Simulation summary

The Ar interstitial ($\mathrm{Ar_{i}}$) in rutile GeO$_2$ in P4$_2$/mnm was studied in r²SCAN with HSE06 band edges (remark: the carriers may be the host's own; a lower state may be missing; the guest may have taken a host atom's site), where its maximum stable charge state equals 2 e.
Within rev-vdW-DF2, the transition state for diffusion of Cl into the Si-terminated C54-TiSi2(111) surface (axes a < b < c, 1.5 Cl atoms/nm², between its most stable site on the surface and that 2.15 to 4.3 Å deep) (remark: the clean surface is partly reconstructed; the saddle leads to a state with a displaced host atom) is found to have a height of Cl relative to the top atomic plane of the clean surface of -2.71 Å, a closest chlorine–titanium contact distance of 2.43 Å, a closest chlorine–silicon contact distance of 2.44 Å and a Bader charge on Cl of -0.88 e.
An O atom (bonded to 1 In and 2 Zn; 2.53 Å from the defect) at an O vacancy with two H 4.1 and 4.2 Å away (charge 0; as two H on metals; the missing O was bonded to 4 In; the metals nearest to the vacant site are In at 2.3 Å, In at 2.6 Å, In at 2.6 Å, In at 2.8 Å and Zn at 3.0 Å) in amorphous In-Zn-O with In:Zn = 1:2 was studied in HSE06 on r²SCAN geometries (remark: such values missed their lab check; a learned potential made the glass), where its ¹⁷O C_Q equals 4.37 MHz.
Within r2SCAN meta-GGA, an O atom (bonded to 2 In, 1 Ga and 1 Zn; to 1 In, 1 Ga and 1 Zn without the defect; 2.58 Å from the defect) at an O vacancy with two H 2.2 and 4.7 Å away (charge +2; as one H on metal and a hydroxyl; the missing O was bonded to 2 In, 1 Ga and 1 Zn; the metals nearest to the vacant site are Zn at 2.0 Å, Ga at 2.1 Å, In at 2.5 Å, In at 2.9 Å and Ga at 3.2 Å) in a-In–Ga–Zn–O with cation ratio In:Ga:Zn = 1:2:1 (remark: such values missed their lab check; a learned potential made the glass) is found to have a ¹⁷O C_Q of 1.75 MHz and a quadrupolar asymmetry of 0.82.
An O atom (bonded to 1 In, 1 Ga and 1 Zn; 3.19 Å from the defect) at an O vacancy holding one H (charge -1; as H on metal; the missing O was bonded to 1 Ga and 3 Zn; nearest metals Zn at 1.5 Å, Ga at 1.7 Å, Zn at 2.0 Å, Zn at 2.3 Å and Ga at 3.5 Å) in a-In–Ga–Zn–O with cation ratio In:Ga:Zn = 1:3:6 was studied in LAK on r²SCAN geometries (remark: such values missed their lab check; a learned potential made the glass; metals trap two of the electrons, and in HSE06 such forms are almost never as stable as charge +1), where its ¹⁷O C_Q equals 5.20 MHz.
An O atom (bonded to 2 In and 1 Zn; to 2 In and 2 Zn without the defect; 1.67 Å from the defect) at interstitial H (charge -1; as a hydroxyl; nearest metals Zn at 2.5 Å, Zn at 2.6 Å, Zn at 2.6 Å, Zn at 2.6 Å and In at 2.7 Å) in a-In–Ga–Zn–O with cation ratio In:Ga:Zn = 1:1:2 was studied in r2SCAN meta-GGA (remark: not checked against measurements; a learned potential made the glass; it may ionize in a larger cell; metals trap two of the electrons, and in HSE06 such forms are almost never as stable as charge +1; includes a lasting rearrangement of the glass; without the cell's charged background, about 0.2 eV higher per unit of positive charge; with the core hole its sign may differ), where its O 1s binding energy shift in the initial-state approximation, relative to the O mean in the pristine film equals -0.26 eV and its initial-state oxygen 1s core-electron binding energy minus that of the same atom without the defect equals -0.08 eV.
The reaction Hf-O + NH3 → Hf-NH2 + H-O of one molecule with one Hf-O bond in a-HfAl$_2$O$_5$ (one 3.89 Å bond, chosen for its low-lying saddle point, between the attacked Hf (bonded to 6 O) and the leaving O (bonded to 1 Al and 2 Hf, at 64°, 67° and 134° to the bond)) was studied in r²SCAN+rVV10 (remark: a learned potential made the glass; other bonds change too; the attacked bond doesn't fully break; counted from a lower form of the glass), where its ZPE correction to ΔE$_{rxn}$ (relative to the separated gas molecule and glass) equals 0.13 eV.
a single Co adatom on Ta(110) with Si in a quarter of its top layer was studied in r²SCAN+rVV10 (remark: not checked against measurements; the adatom is metastable, as it's lower once it enters or rearranges the surface; probably depends on the cell's size; the added element's arrangement is assumed), where its activation energy for adatom hopping along the easiest direction equals 1.246 eV.